Relaxed structures from a DFT study of these cases:
- F on N's site with added H near the interface of Si3N4 on the polar faces of GaN
- F on N's site near the interface of Si3N4 on the polar faces of GaN

They can include metastable forms and reference structures, such as a clean host or a free molecule. Learned potentials proposed many of the starting structures, and made any amorphous part.

A periodic cell (FGa75H21N145Si50, charge +1, net moment 1 μB), relaxed in r2SCAN:
292
Lattice="11.4786 0 0 -0.4415 11.4701 0 -0.2932 -0.2245 23.9293" pbc="T T T"
H 7.23 10.323 0.017
N 10.159 1.23 0.442
N 0.03 6.624 0.546
N 9.182 4.397 0.681
N 1.684 0.43 0.84
N 6.991 1.964 0.8
N 3.837 2.71 0.837
N 0.762 3.559 0.833
N 6.127 4.977 0.759
N 2.166 8.855 0.819
N 10.534 9.631 0.782
N 4.301 11.091 0.782
N 3.058 5.769 0.86
N 8.3 7.351 0.928
N 5.256 8.077 0.882
N 7.413 10.408 1.006
Ga 8.737 2.493 1.242
Ga 1.789 7.027 1.342
Ga 10.132 7.833 1.337
Ga 9.228 10.973 1.302
Ga 6.523 0.274 1.445
Ga 3.371 0.899 1.448
Ga 0.4 1.675 1.352
Ga 5.688 3.169 1.399
Ga 10.948 4.863 1.402
Ga 7.841 5.549 1.441
Ga 4.752 6.258 1.401
Ga 0.84 10.179 1.37
Ga 2.581 4.079 1.456
Ga 6.989 8.619 1.534
Ga 3.913 9.338 1.483
N 0.353 1.731 3.335
N 8.794 2.496 3.269
N 10.965 4.813 3.325
N 1.704 7.088 3.335
N 10.101 7.837 3.32
N 9.216 10.935 3.291
N 6.53 0.192 3.401
N 3.47 0.942 3.403
N 5.649 3.252 3.365
N 2.568 3.997 3.403
N 7.867 5.53 3.365
N 4.815 6.313 3.377
N 6.988 8.616 3.444
N 3.903 9.363 3.406
N 0.812 10.118 3.353
Ga 10.53 9.658 3.942
Ga 1.68 0.445 3.982
Ga 10.09 1.232 3.988
Ga 7.01 1.991 3.952
Ga 3.897 2.727 4.02
Ga 0.805 3.495 3.988
Ga 9.208 4.256 3.969
Ga 6.093 5.018 4.006
Ga 3.028 5.799 3.967
Ga -0.03 6.572 3.958
Ga 8.313 7.319 3.957
Ga 5.218 8.081 4.044
Ga 2.119 8.861 4.011
Ga 7.453 10.426 3.996
Ga 4.341 11.155 4.051
N 7.007 1.981 5.929
N 0.811 3.496 5.949
N 9.215 4.268 5.93
N 3.022 5.799 5.94
N -0.044 6.548 5.922
N 8.304 7.324 5.916
N 10.524 9.631 5.943
N 1.682 0.443 5.961
N 10.095 1.21 5.958
N 3.897 2.735 5.974
N 6.106 5.022 5.953
N 5.22 8.094 5.985
N 2.122 8.874 5.967
N 7.459 10.41 5.955
N 4.343 11.155 5.998
Ga 10.089 7.825 6.291
Ga 7.87 5.529 6.546
Ga 6.56 0.204 6.598
Ga 3.443 0.959 6.618
Ga 0.381 1.719 6.624
Ga 8.762 2.48 6.582
Ga 5.668 3.231 6.584
Ga 2.578 4.016 6.593
Ga 10.981 4.762 6.577
Ga 4.784 6.295 6.587
Ga 1.723 7.084 6.569
Ga 6.991 8.631 6.552
Ga 3.888 9.372 6.607
Ga 0.808 10.145 6.637
Ga 9.213 10.906 6.626
F 9.983 7.401 8.255
N 8.757 2.504 8.536
N 5.663 3.225 8.537
N 11.001 4.759 8.537
N 7.855 5.54 8.491
N 4.794 6.294 8.539
N 1.722 7.102 8.519
N 6.998 8.641 8.504
N 3.881 9.362 8.549
N 6.557 0.187 8.563
N 3.454 0.971 8.575
N 0.394 1.721 8.601
N 2.58 4.023 8.557
N 0.818 10.166 8.605
N 9.225 10.925 8.583
Ga 9.202 4.295 9.136
Ga 5.209 8.095 9.141
Ga 10.086 1.248 9.211
Ga 6.994 1.975 9.192
Ga 3.9 2.749 9.22
Ga 6.104 4.991 9.161
Ga 3.036 5.796 9.199
Ga 0.083 6.461 9.193
Ga 8.142 7.292 9.17
Ga 2.123 8.88 9.245
Ga 7.464 10.411 9.211
Ga 4.324 11.146 9.181
Ga 1.726 0.457 9.3
Ga 0.85 3.485 9.253
Ga 10.573 9.783 9.446
N 8.358 7.389 11.029
N 10.064 1.266 11.148
N 9.199 4.356 11.054
N 6.145 4.996 11.107
N 3.005 5.818 11.141
N -0.064 6.647 11.056
N 5.256 8.059 11.072
N 4.285 11.104 11.115
N 6.995 1.972 11.157
N 3.902 2.774 11.171
N 0.832 3.541 11.243
N 2.146 8.853 11.195
N 7.447 10.412 11.174
N 1.735 0.45 11.277
N 10.579 9.834 11.465
Ga 6.481 0.168 11.725
Ga 8.771 2.579 11.709
Ga 10.957 4.867 11.679
Ga 7.873 5.624 11.737
Ga 4.802 6.263 11.712
Ga 10.108 7.957 11.72
Ga 7.001 8.613 11.719
Ga 5.672 3.227 11.788
Ga 1.688 7.072 11.834
Ga 3.94 9.295 11.763
Ga 3.504 0.983 11.872
Ga 0.356 1.721 11.867
Ga 2.608 4.064 11.933
Ga 9.121 11.05 11.955
Ga 0.961 10.142 12.082
H 0.211 1.529 13.401
H 3.778 1.134 13.451
N 6.109 0.004 13.553
N 8.944 2.96 13.559
N 10.799 5.203 13.594
N 8.084 5.78 13.64
N 5.017 6.106 13.601
N 10 7.813 13.616
N 6.991 8.28 13.591
N 1.405 7.139 13.742
N 4.07 8.683 13.746
N 2.954 4.283 13.801
N 5.583 3.142 13.864
N 9.028 0.007 13.958
H -0.012 4.536 14.02
N 1.598 9.826 13.985
H 6.554 3.388 14.093
Si 9.152 4.578 14.096
H 4.274 9.619 14.134
Si 8.409 7.425 14.154
Si 5.503 7.611 14.202
Si -0.215 6.843 14.271
Si 4.56 4.652 14.361
H 0.451 2.658 14.46
Si 2.397 8.338 14.497
H 9.327 10.979 14.51
Si 5.591 1.333 14.583
Si 6.958 11.185 14.635
Si 8.831 1.729 14.731
N 0.554 3.404 15.153
N 7.251 1.383 15.29
Si 2.179 3.906 15.271
Si 0.903 10.601 15.271
N 1.52 0.809 15.51
N 10.675 10.641 15.684
N 3.374 2.736 15.845
N 9.208 4.33 15.759
N 4.655 0.453 15.906
N 10.1 1.839 15.918
N 5.701 7.647 15.909
N 8.477 7.865 15.856
N 6.59 10.172 15.93
N -0.383 6.792 16.017
N 4.714 4.831 16.089
Si 10.621 3.461 16.183
N 2.812 8.037 16.177
Si -0.102 0.803 16.29
Si 3.022 1.176 16.283
H 9.046 5.114 16.378
N 1.957 5.257 16.397
Si 7.044 8.588 16.448
Si 9.809 7.585 16.904
Si 4.383 7.923 16.909
N 1.294 10.026 16.907
Si 5.272 10.861 16.927
Si 4.543 3.338 16.984
H 6.428 2.059 17.07
Si 3.451 5.391 17.206
Si 0.506 5.752 17.158
Si -0.361 10.195 17.308
N 4.253 9.572 17.537
N 11.082 4.209 17.62
Si 2.516 9.164 17.613
N 5.697 2.355 17.723
H 6.814 6.039 17.838
N 2.594 1.35 17.929
N 10.306 8.912 17.947
N -0.142 0.314 18.009
N 9.4 6.431 18.089
N 4.071 6.693 18.106
N 6.858 0.115 18.176
N 3.498 3.998 18.198
N 7.091 8.762 18.157
H 2.05 0.607 18.343
N 0.609 6.746 18.592
H 8.741 2.137 18.665
Si 7.929 5.985 18.797
Si 2.673 2.727 18.938
Si 7.376 10.355 18.886
N 9.646 2.201 19.124
Si 10.066 3.881 19.058
Si 5.917 1.268 19.155
N 8.359 4.42 19.338
N 2.113 8.843 19.343
Si 10.363 0.68 19.423
Si 10.569 6.507 19.375
N 8.982 10.666 19.509
Si 6.505 8.118 19.724
Si 10.113 9.291 19.652
Si 4.281 6.27 19.83
Si 1.609 7.262 19.948
N 4.98 -0.074 19.955
N 1.299 3.022 19.966
N 3.814 2.294 20.121
N 10.932 4.974 20.081
N 5.431 4.895 20.171
N 2.569 5.853 20.276
N 7.501 6.853 20.25
N 9.901 7.764 20.323
N 4.898 7.917 20.278
N 6.643 9.747 20.322
N 6.403 2.466 20.372
Si 7.117 4.031 20.436
N 2.145 0.312 20.508
Si 1.129 4.648 20.614
N -0.025 9.882 20.606
Si 1.72 10.058 20.589
Si 3.778 0.734 20.796
Si 4.898 3.36 20.756
Si 4.783 9.729 20.808
N 10.992 0.93 21.137
Si 1.133 1.591 21.053
H -0.384 10.696 21.12
Si 8.695 7.366 21.473
H 0.168 8.228 21.528
N 0.707 7.363 21.568
N 3.14 9.869 21.683
Si 7.263 10.087 21.92
N 8.365 0.279 22.147
N 7.363 4.297 22.174
N 0.777 4.824 22.325
N 8.207 8.738 22.33
N 4.516 3.632 22.414
N 9.547 6.02 22.367
N 5.533 10.14 22.411
H 7.561 0.823 22.483
N 4.08 0.934 22.474
Si 9.804 1.254 22.493
N 1.677 2.293 22.538
N 10.122 3.028 22.518
H 5.493 6.12 22.564
Si -0.163 6.231 22.645
Si 8.969 4.389 22.831
Si 5.785 4.72 22.935
Si 3.428 2.4 23.043
Si 0.382 3.345 23.038
Si 4.052 10.822 22.958
H 1.934 8.635 23.726
H 10.165 9.386 23.69
H 7.959 7.282 23.845
H 4.995 7.907 23.791

A periodic cell (FGa75H21N145Si50), relaxed in r2SCAN:
292
Lattice="11.4786 0 0 -0.4415 11.4701 0 -0.2932 -0.2245 23.9293" pbc="T T T"
H 7.22 10.362 0.007
N 10.158 1.235 0.443
N 0.029 6.627 0.54
N 9.181 4.399 0.676
N 1.681 0.438 0.835
N 6.99 1.969 0.797
N 3.834 2.714 0.837
N 0.76 3.563 0.832
N 6.122 4.979 0.754
N 3.055 5.771 0.848
N 2.162 8.862 0.813
N 10.532 9.638 0.775
N 4.3 11.095 0.782
N 8.295 7.354 0.917
N 5.246 8.079 0.868
N 7.41 10.42 0.997
Ga 8.734 2.498 1.253
Ga 1.789 7.032 1.34
Ga 10.128 7.84 1.33
Ga 9.226 10.979 1.304
Ga 0.398 1.681 1.361
Ga 5.685 3.172 1.405
Ga 10.945 4.866 1.405
Ga 7.837 5.549 1.435
Ga 4.747 6.261 1.401
Ga 0.839 10.187 1.37
Ga 6.521 0.283 1.455
Ga 3.367 0.904 1.454
Ga 2.578 4.085 1.462
Ga 6.98 8.629 1.51
Ga 3.909 9.343 1.484
N 0.35 1.743 3.339
N 8.794 2.505 3.275
N 10.96 4.821 3.322
N 1.704 7.098 3.324
N 10.095 7.845 3.304
N 0.813 10.129 3.346
N 9.213 10.944 3.285
N 6.529 0.202 3.404
N 3.468 0.95 3.403
N 5.645 3.256 3.365
N 2.561 4.005 3.405
N 7.86 5.526 3.35
N 4.81 6.318 3.371
N 6.974 8.63 3.415
N 3.9 9.372 3.402
Ga 8.293 7.323 3.925
Ga 10.529 9.667 3.937
Ga 1.678 0.455 3.991
Ga 10.088 1.238 4
Ga 7.01 2 3.965
Ga 3.892 2.735 4.028
Ga 0.797 3.509 4.007
Ga 9.208 4.269 3.985
Ga 6.088 5.024 4.011
Ga 3.022 5.809 3.978
Ga -0.03 6.581 3.954
Ga 5.215 8.088 4.042
Ga 2.116 8.868 4.014
Ga 7.451 10.429 3.997
Ga 4.339 11.163 4.057
N 7.012 1.99 5.935
N 9.217 4.286 5.942
N 3.012 5.812 5.942
N -0.043 6.572 5.9
N 8.268 7.326 5.85
N 10.529 9.642 5.924
N 1.681 0.461 5.959
N 10.095 1.213 5.964
N 3.892 2.745 5.976
N 0.797 3.522 5.964
N 6.096 5.025 5.951
N 5.213 8.098 5.978
N 2.125 8.886 5.96
N 7.462 10.411 5.952
N 4.346 11.166 5.999
Ga 10.062 7.837 6.242
Ga 6.989 8.627 6.547
Ga 6.568 0.208 6.604
Ga 3.442 0.968 6.629
Ga 0.379 1.739 6.638
Ga 8.771 2.493 6.598
Ga 5.665 3.236 6.593
Ga 2.571 4.03 6.606
Ga 10.981 4.811 6.626
Ga 7.861 5.542 6.555
Ga 4.774 6.3 6.597
Ga 1.712 7.101 6.589
Ga 3.89 9.38 6.609
Ga 0.815 10.159 6.644
Ga 9.221 10.9 6.643
F 9.702 7.2 8.019
N 8.784 2.493 8.547
N 5.659 3.209 8.542
N 7.808 5.5 8.502
N 4.783 6.291 8.546
N 1.739 7.125 8.528
N 6.994 8.627 8.498
N 3.909 9.374 8.547
N 6.582 0.184 8.565
N 3.465 0.98 8.58
N 0.398 1.759 8.608
N 2.578 4.032 8.563
N 11.007 4.886 8.58
N 0.869 10.208 8.592
N 9.276 10.854 8.592
Ga 9.223 4.311 9.134
Ga 5.214 8.091 9.141
Ga 10.112 1.194 9.208
Ga 7.013 1.976 9.192
Ga 3.892 2.754 9.224
Ga 6.081 4.976 9.168
Ga 3.004 5.813 9.205
Ga -0.033 6.785 9.224
Ga 8.122 7.264 9.173
Ga 2.147 8.902 9.232
Ga 7.497 10.391 9.201
Ga 4.341 11.156 9.178
Ga 1.722 0.475 9.298
Ga 0.822 3.558 9.252
Ga 10.649 9.516 9.361
N 8.362 7.372 11.036
N 10.075 1.251 11.145
N 9.205 4.345 11.06
N 6.144 4.986 11.116
N -0.042 6.628 11.126
N 5.263 8.054 11.077
N 4.297 11.101 11.115
N 7.004 1.964 11.16
N 3.906 2.771 11.179
N 0.836 3.535 11.248
N 3.013 5.814 11.151
N 2.158 8.849 11.194
N 7.46 10.396 11.168
N 1.747 0.449 11.287
N 10.594 9.8 11.455
Ga 6.5 0.154 11.718
Ga 8.786 2.566 11.703
Ga 10.968 4.864 11.673
Ga 7.878 5.61 11.737
Ga 4.804 6.257 11.712
Ga 10.124 7.94 11.737
Ga 7.011 8.601 11.72
Ga 5.678 3.219 11.787
Ga 1.696 7.066 11.846
Ga 3.945 9.291 11.759
Ga 3.516 0.978 11.865
Ga 0.364 1.719 11.862
Ga 2.607 4.062 11.93
Ga 9.157 11.015 11.911
Ga 0.951 10.13 12.06
H 0.21 1.539 13.4
N 6.112 -0.024 13.547
H 3.844 1.143 13.457
N 8.947 2.947 13.559
N 10.798 5.19 13.606
N 8.082 5.766 13.646
N 5.016 6.099 13.607
N 9.998 7.803 13.639
N 6.993 8.27 13.598
N 2.954 4.271 13.805
N 1.412 7.13 13.763
N 4.073 8.675 13.753
N 5.584 3.135 13.865
N 9.025 -0.001 13.957
H -0.012 4.524 14.024
N 1.606 9.821 13.988
H 6.554 3.377 14.099
Si 9.155 4.565 14.096
H 4.279 9.613 14.133
Si 8.41 7.41 14.159
Si 5.503 7.603 14.203
Si -0.213 6.83 14.274
Si 4.561 4.643 14.358
H 0.449 2.652 14.461
Si 2.399 8.334 14.501
H 9.325 10.967 14.497
Si 5.574 1.311 14.558
Si 6.96 11.174 14.63
Si 8.826 1.712 14.723
N 0.555 3.387 15.166
N 7.24 1.371 15.279
Si 2.178 3.896 15.273
Si 0.905 10.591 15.27
N 1.52 0.799 15.512
N 10.678 10.63 15.688
N 9.203 4.317 15.763
N 4.651 0.438 15.905
N 10.093 1.827 15.921
N 3.373 2.726 15.85
N 5.701 7.638 15.914
N 8.474 7.851 15.865
N 6.592 10.164 15.933
N -0.381 6.781 16.025
N 4.715 4.822 16.09
Si 10.616 3.449 16.184
N 2.814 8.032 16.187
Si -0.104 0.795 16.286
Si 3.021 1.165 16.284
H 9.048 5.109 16.373
N 1.958 5.245 16.404
Si 7.044 8.579 16.448
Si 9.811 7.577 16.905
Si 4.385 7.917 16.913
N 1.298 10.024 16.914
Si 5.273 10.853 16.922
Si 4.543 3.329 16.982
H 6.419 2.04 17.057
Si 3.455 5.383 17.206
Si 0.506 5.743 17.16
Si -0.357 10.189 17.31
N 4.258 9.565 17.545
N 11.078 4.2 17.622
Si 2.52 9.158 17.614
N 5.698 2.344 17.719
H 6.815 6.035 17.84
N 2.594 1.34 17.932
N 10.309 8.906 17.95
N -0.143 0.307 18.011
N 9.401 6.426 18.095
N 4.074 6.684 18.109
N 6.86 0.108 18.177
N 3.502 3.99 18.201
N 7.092 8.755 18.16
H 2.046 0.601 18.342
H 8.748 2.128 18.649
N 0.611 6.736 18.597
Si 7.93 5.981 18.797
Si 2.673 2.721 18.936
Si 7.376 10.349 18.886
N 9.643 2.194 19.128
Si 10.064 3.875 19.057
Si 5.92 1.262 19.151
N 8.357 4.415 19.338
N 2.115 8.838 19.347
Si 10.364 0.674 19.423
Si 10.57 6.501 19.378
N 8.982 10.66 19.512
Si 6.505 8.114 19.724
Si 10.115 9.285 19.652
Si 4.281 6.265 19.831
Si 1.611 7.256 19.949
N 4.98 -0.076 19.956
N 1.298 3.017 19.965
N 3.811 2.29 20.124
N 10.93 4.967 20.083
N 5.432 4.89 20.17
N 2.57 5.848 20.279
N 7.501 6.849 20.252
N 9.904 7.76 20.325
N 4.898 7.912 20.282
N 6.642 9.743 20.323
N 6.401 2.461 20.37
Si 7.116 4.025 20.435
N 2.145 0.308 20.512
Si 1.127 4.642 20.614
N -0.024 9.877 20.608
Si 1.721 10.053 20.591
Si 3.778 0.731 20.797
Si 4.896 3.356 20.754
Si 4.784 9.727 20.808
N 10.991 0.925 21.139
Si 1.132 1.587 21.054
H -0.383 10.693 21.121
Si 8.696 7.361 21.472
H 0.17 8.225 21.528
N 0.709 7.359 21.569
N 3.141 9.867 21.686
Si 7.264 10.083 21.919
N 8.366 0.276 22.148
N 7.363 4.292 22.173
N 0.776 4.821 22.324
N 8.208 8.735 22.326
N 4.514 3.63 22.411
N 9.546 6.016 22.363
N 5.534 10.141 22.41
H 7.564 0.817 22.494
N 4.08 0.934 22.474
Si 9.805 1.253 22.497
N 1.676 2.293 22.536
N 10.122 3.026 22.515
H 5.497 6.116 22.556
Si -0.163 6.229 22.646
Si 8.969 4.386 22.83
Si 5.783 4.717 22.934
Si 3.427 2.4 23.045
Si 0.381 3.343 23.04
Si 4.054 10.824 22.961
H 1.933 8.642 23.72
H 10.165 9.397 23.682
H 7.956 7.28 23.834
H 4.973 7.905 23.777

A periodic cell (FGa75H21N145Si50, charge +1, net moment 1 μB), relaxed in r2SCAN:
292
Lattice="11.4786 0 0 -0.4415 11.4701 0 -0.2932 -0.2245 23.9293" pbc="T T T"
H 7.232 10.34 0.016
N 10.152 1.23 0.446
N 0.022 6.626 0.545
N 9.177 4.398 0.682
N 6.983 1.965 0.8
N 3.828 2.711 0.839
N 0.753 3.562 0.837
N 6.115 4.979 0.757
N 2.15 8.856 0.833
N 10.526 9.633 0.784
N 4.293 11.091 0.783
N 1.673 0.428 0.851
N 3.041 5.774 0.87
N 8.288 7.352 0.92
N 5.242 8.078 0.879
N 7.408 10.413 1.007
Ga 8.73 2.494 1.243
Ga 10.121 7.836 1.333
Ga 9.223 10.972 1.313
Ga 6.515 0.275 1.447
Ga 0.391 1.677 1.359
Ga 5.679 3.17 1.399
Ga 10.941 4.87 1.412
Ga 7.831 5.55 1.437
Ga 4.739 6.261 1.401
Ga 1.771 7.029 1.361
Ga 0.825 10.18 1.388
Ga 3.362 0.899 1.452
Ga 2.571 4.081 1.461
Ga 6.976 8.622 1.525
Ga 3.9 9.339 1.486
N 0.343 1.736 3.343
N 8.787 2.493 3.27
N 10.956 4.826 3.337
N 10.085 7.838 3.306
N 9.21 10.929 3.302
N 6.52 0.194 3.403
N 3.458 0.942 3.408
N 5.638 3.251 3.363
N 2.557 3.998 3.407
N 7.856 5.528 3.357
N 4.8 6.315 3.377
N 1.678 7.089 3.355
N 6.973 8.62 3.434
N 3.888 9.364 3.409
N 0.793 10.117 3.371
Ga 8.307 7.322 3.946
Ga 1.668 0.445 3.986
Ga 10.081 1.228 3.992
Ga 7.001 1.993 3.95
Ga 3.887 2.729 4.02
Ga 0.792 3.503 3.993
Ga 9.198 4.258 3.965
Ga 6.082 5.021 4.001
Ga 3.011 5.803 3.972
Ga -0.066 6.595 3.997
Ga 5.208 8.082 4.04
Ga 2.105 8.862 4.021
Ga 10.512 9.634 3.974
Ga 7.443 10.425 3.994
Ga 4.332 11.155 4.051
N 7 1.982 5.928
N 9.207 4.266 5.925
N 6.087 5.017 5.946
N 3.004 5.804 5.946
N 8.25 7.312 5.879
N 1.673 0.443 5.968
N 10.087 1.207 5.966
N 3.887 2.737 5.975
N 0.799 3.505 5.957
N -0.086 6.577 5.966
N 5.199 8.096 5.98
N 2.111 8.877 5.979
N 10.504 9.603 5.968
N 7.451 10.411 5.957
N 4.337 11.157 6
Ga 7.855 5.525 6.527
Ga 9.998 7.81 6.505
Ga 6.972 8.628 6.544
Ga 6.555 0.206 6.593
Ga 3.439 0.961 6.613
Ga 0.374 1.725 6.621
Ga 8.755 2.483 6.575
Ga 5.659 3.232 6.581
Ga 2.569 4.021 6.594
Ga 10.968 4.78 6.576
Ga 4.772 6.297 6.581
Ga 1.7 7.088 6.581
Ga 3.879 9.373 6.608
Ga 0.788 10.14 6.631
Ga 9.211 10.895 6.617
N 8.76 2.509 8.533
N 5.671 3.233 8.536
N 10.998 4.791 8.54
N 7.864 5.531 8.472
N 4.806 6.293 8.535
N 1.753 7.101 8.534
N 6.986 8.647 8.497
N 6.566 0.194 8.56
N 3.476 0.983 8.572
N 0.395 1.73 8.604
N 2.583 4.025 8.561
N 3.892 9.366 8.551
N 0.854 10.193 8.613
N 9.234 10.914 8.594
F 10.48 8.11 8.971
Ga 9.206 4.304 9.132
Ga 8.242 7.317 9.057
Ga 5.222 8.09 9.138
Ga 10.08 1.268 9.206
Ga 6.996 1.981 9.189
Ga 3.913 2.76 9.22
Ga 6.118 5.002 9.156
Ga 3.056 5.796 9.201
Ga 0.126 6.461 9.227
Ga 2.147 8.878 9.247
Ga 7.456 10.404 9.205
Ga 4.337 11.147 9.178
Ga 1.763 0.49 9.294
Ga 0.853 3.497 9.255
Ga 10.655 9.992 9.475
N 9.216 4.347 11.05
N 8.385 7.391 10.968
N 10.072 1.251 11.145
N 6.163 4.993 11.103
N 3.025 5.807 11.145
N -0.027 6.619 11.092
N 5.263 8.052 11.07
N 4.291 11.1 11.113
N 7.004 1.967 11.156
N 3.914 2.768 11.173
N 0.843 3.527 11.247
N 2.158 8.84 11.198
N 7.45 10.402 11.168
N 1.74 0.441 11.275
N 10.58 9.796 11.408
Ga 6.487 0.163 11.723
Ga 8.779 2.575 11.705
Ga 10.972 4.85 11.692
Ga 7.895 5.635 11.705
Ga 4.819 6.256 11.711
Ga 10.117 7.912 11.723
Ga 7.02 8.59 11.691
Ga 5.685 3.227 11.787
Ga 3.955 9.29 11.762
Ga 3.514 0.978 11.874
Ga 0.364 1.713 11.868
Ga 2.622 4.056 11.935
Ga 1.713 7.056 11.851
Ga 9.115 11.036 11.947
Ga 0.98 10.126 12.076
H 0.213 1.507 13.4
H 3.771 1.126 13.452
N 6.115 0.002 13.551
N 8.955 2.957 13.553
N 10.806 5.2 13.603
N 8.1 5.785 13.616
N 5.027 6.102 13.601
N 10.012 7.821 13.615
N 7.001 8.277 13.575
N 4.077 8.684 13.745
N 2.959 4.281 13.802
N 1.417 7.133 13.754
N 9.039 -0.005 13.947
N 5.59 3.139 13.866
H -0.007 4.535 14.037
N 1.593 9.822 13.979
H 6.561 3.388 14.094
Si 9.157 4.578 14.089
Si 8.416 7.426 14.147
H 4.282 9.619 14.133
Si 5.512 7.61 14.195
Si -0.205 6.841 14.274
Si 4.566 4.651 14.363
H 0.457 2.653 14.463
Si 2.405 8.337 14.499
H 9.337 10.973 14.507
Si 5.604 1.331 14.585
Si 6.967 11.178 14.629
Si 8.842 1.726 14.724
N 0.558 3.4 15.154
N 7.264 1.377 15.285
Si 2.183 3.905 15.273
Si 0.905 10.599 15.269
N 1.526 0.806 15.509
N 10.678 10.641 15.682
N 3.378 2.736 15.845
N 9.206 4.327 15.753
N 4.663 0.453 15.904
N 10.106 1.836 15.913
N 5.707 7.648 15.904
N 8.481 7.862 15.85
N 6.598 10.171 15.928
N -0.381 6.791 16.017
N 4.717 4.831 16.09
Si 10.62 3.459 16.181
N 2.817 8.038 16.177
Si -0.096 0.802 16.292
Si 3.028 1.175 16.282
H 9.043 5.11 16.374
N 1.959 5.255 16.398
Si 7.05 8.586 16.447
Si 9.811 7.583 16.903
Si 4.39 7.923 16.908
N 1.296 10.021 16.903
Si 5.279 10.861 16.926
Si 4.545 3.338 16.986
H 6.434 2.061 17.074
Si 3.453 5.391 17.207
Si 0.507 5.75 17.159
Si -0.358 10.192 17.307
N 4.258 9.572 17.534
N 11.08 4.208 17.618
Si 2.521 9.163 17.614
N 5.7 2.356 17.724
H 6.815 6.037 17.836
N 2.596 1.348 17.927
N 10.306 8.911 17.945
N -0.139 0.311 18.009
N 9.4 6.428 18.088
N 4.075 6.693 18.105
N 6.858 0.115 18.176
N 3.498 3.997 18.198
N 7.093 8.761 18.156
H 2.056 0.605 18.343
N 0.609 6.744 18.592
H 8.738 2.135 18.672
Si 7.929 5.983 18.796
Si 2.674 2.726 18.938
Si 7.376 10.355 18.887
N 9.648 2.199 19.12
Si 10.065 3.88 19.057
Si 5.914 1.267 19.157
N 8.358 4.418 19.338
N 2.114 8.843 19.342
Si 10.364 0.678 19.424
Si 10.569 6.505 19.375
N 8.983 10.665 19.507
Si 6.505 8.117 19.723
Si 10.113 9.289 19.651
Si 4.282 6.269 19.831
Si 1.609 7.261 19.948
N 4.979 -0.076 19.955
N 1.301 3.02 19.967
N 3.819 2.29 20.117
N 10.932 4.971 20.079
N 5.43 4.893 20.17
N 7.5 6.852 20.249
N 2.569 5.853 20.275
N 9.9 7.763 20.321
N 4.898 7.916 20.278
N 6.642 9.746 20.321
N 6.404 2.465 20.374
Si 7.116 4.031 20.437
N 2.144 0.312 20.508
Si 1.129 4.646 20.616
N -0.025 9.881 20.603
Si 1.72 10.057 20.589
Si 3.777 0.732 20.797
Si 4.897 3.358 20.757
Si 4.782 9.728 20.808
N 10.99 0.928 21.138
Si 1.131 1.59 21.055
H -0.385 10.694 21.119
Si 8.694 7.364 21.473
H 0.166 8.226 21.526
N 0.706 7.361 21.567
N 3.138 9.869 21.682
Si 7.261 10.085 21.92
N 8.363 0.277 22.145
N 7.359 4.298 22.176
N 0.774 4.822 22.326
N 8.206 8.737 22.327
N 4.509 3.632 22.413
N 9.545 6.018 22.364
N 5.531 10.141 22.41
H 7.558 0.822 22.479
N 4.076 0.934 22.474
Si 9.801 1.252 22.496
N 1.671 2.291 22.541
N 10.117 3.026 22.519
H 5.49 6.12 22.561
Si -0.165 6.23 22.648
Si 8.966 4.388 22.833
Si 5.778 4.721 22.935
Si 3.423 2.4 23.045
Si 0.376 3.344 23.042
Si 4.049 10.822 22.96
H 1.911 8.632 23.74
H 10.163 9.397 23.691
H 7.947 7.282 23.837
H 4.975 7.908 23.788
